| Formula | Case | Functional | Remark | Infrared intensity per cell for polarization perpendicular to the surface [km/mol] |
|---|---|---|---|---|
| (101) surface of α-cristobalite SiO<sub>2</sub> with 4.9 Q³ silanols/nm² | band of the C-C stretch of CH bonded to two C and Hf (mixed with the bend of CH bonded to two C and Hf; C-C stretch of CH3 bonded to C; the 3rd highest in wavenumber of 3 such; 2 modes per cell) at the reacting site after the step O-H* + Hf(MeCp)2Me(OMe) → O-Hf(MeCp)2Me* + MeOH, cell area 1.6 nm² | DFT (PBEsol) | not checked against measurements; the product may have lower forms | 0.0 |